First-principles data

| Crystal | Symmetry | Case | Method | Remark | Result | observed |
|---|---|---|---|---|---|---|
| O | P42/mnm | - | HSE06+D3(BJ) | - | maximum site-projected spin moment 0.644 Bohr magnetons | - |
| LiFeBr4 | I-4, No. 82 | at the lattice parameters of LiFeCl4 | HISS | doubtful: it relaxed to a cell whose proportions differ from the given one's by over 8% | maximum site-projected spin moment 4.071 Bohr magnetons | - |
| VTe2 (vanadium(IV) telluride) | P-6m2, No. 187 | - | LDA+SOC | - | maximum site-projected spin moment 0.799 Bohr magnetons; magnitude of the largest atomic orbital magnetic moment 0.012 Bohr magnetons | - |
| Ba2RuInO6 | Fm-3m, No. 225 | ε_biax = +1% in the (111) plane | B1WC | not the ground state | maximum site-projected spin moment 2.028 Bohr magnetons | - |
| CrTiSi3C5 | P3m1, No. 156 | ε_biax = +1% in the (0001) plane | DFT (LDA) | - | maximum site-projected spin moment 1.797 Bohr magnetons; strain energy per atom 2.943 meV per atom; mean in-plane normal stress in the tension-positive convention 4.362 GPa | - |
| Mn4HgSeTe4 | I-4 | - | DFT-HSE06 | not the ground state | maximum site-projected spin moment 4.622 Bohr magnetons | - |
| Gd3GaO6 | R3, No. 146 | - | PBEsol+U | - | maximum site-projected spin moment 6.853 Bohr magnetons | - |
| NiSnO3 (nickel(II) stannate) | R-3, No. 148 | - | LDA+U | - | maximum site-projected spin moment 1.774 Bohr magnetons | - |
| MnFeAl2 | Fm-3m | - | DFT-PBEsol | - | maximum site-projected spin moment 2.135 Bohr magnetons | - |
| VOBr | Pmmn | - | rVV10 | doubtful: two programs disagree under rVV10 | maximum site-projected spin moment 1.620 Bohr magnetons | - |
| Gd3Te2Se | P-3m1 | - | HSE06+SOC | not the ground state | maximum site-projected spin moment 6.942 Bohr magnetons; magnitude of the largest atomic orbital magnetic moment 0.005 Bohr magnetons | - |
| Cs2PuBr3Cl3 | P1, No. 1 | - | DFT-r2SCAN | - | maximum site-projected spin moment 4.387 Bohr magnetons | - |
| rhombohedral nickel(III) fluoride | R-3c, No. 167 | - | BLYP | - | maximum site-projected spin moment 0.814 Bohr magnetons | - |
| NaLaVO4 | P4/nmm, No. 129 | - | DFT-r2SCAN | not the ground state | maximum site-projected spin moment 0.767 Bohr magnetons | - |
| Ba2IrZnO6 | Fm-3m, No. 225 | +2% biaxial (001) strain at constant perpendicular cell length | SCAN+rVV10 | not the ground state | maximum site-projected spin moment 1.510 Bohr magnetons | - |
| SrFeOsO6 | P312, No. 149 | - | PBEsol+U+SOC | doubtful | maximum site-projected spin moment 2.451 Bohr magnetons; magnitude of the largest atomic orbital magnetic moment 0.093 Bohr magnetons | - |
| Cu2SiO4 | I-42d, No. 122 | ε_biax = -0.8% in the (001) plane | DFT-HSE06 | - | maximum site-projected spin moment 0.809 Bohr magnetons; strain energy per atom 0.793 meV per atom; mean in-plane normal stress in the tension-positive convention -1.375 GPa | - |
| AgNi2AlO4 | I-42m, No. 121 | ε_biax = +2.4% in the (110) plane | r²SCAN+rVV10 | - | maximum site-projected spin moment 1.627 Bohr magnetons; strain energy per atom -48.04 meV per atom; mean in-plane normal stress in the tension-positive convention -1.053 GPa | - |
| Cs2KMoBr3F3 | Fmm2 | - | BEEF-vdW | - | maximum site-projected spin moment 2.541 Bohr magnetons | - |
| Au2RuBr6 | R-3, No. 148 | - | rVV10 | - | maximum site-projected spin moment 0.477 Bohr magnetons | - |
| NiO (nickelous oxide) | R-3m, No. 166 | uniaxially strained by -2.25% along [11-20], zero transverse strain | DD-PBE0 | - | maximum site-projected spin moment 1.406 Bohr magnetons | unstrained NiO (rhombohedral, R-3m): ordered moment = 2 μB (for Ni, neutron diffraction) |
| LiRuF6 | R-3, No. 148 | - | rVV10+U | - | maximum site-projected spin moment 2.092 Bohr magnetons | - |
| Cd2MnSe3 | P6_3mc, No. 186 | at the lattice parameters of Cd2MnS3 | DFT-r2SCAN | - | maximum site-projected spin moment 4.371 Bohr magnetons | - |
| AgCuF6 | P312, No. 149 | strained +1.2% in shear between [11-20] and [1-100] | SCAN+rVV10 | doubtful: the run may have ended in a false, metastable or unconverged electronic or spin state | maximum site-projected spin moment 0.000 Bohr magnetons | - |